{"compound": "AuGaSe2", "space_group": "P-4m2", "method": "BEEF-vdW", "volume per atom [Å3/atom]": 26.3}
{"compound": "ordered Cd0.5Hg0.5S0.25Se0.5Te0.25", "space_group": "C2", "method": "PBEsol", "volume per atom [Å3/atom]": 28.9}